Simulation summary

formula & symmetry & method & remark & enthalpy of mixing ΔH_mix from the P4/nbm end members LuPO4 and LuSbO4 [meV per atom] \\
\hline
tetragonal Lu2SbPO8 & P-42m, no. 111 & r²SCAN & doubtful: the cell and its end members may not have kept one structure & 42.36 \\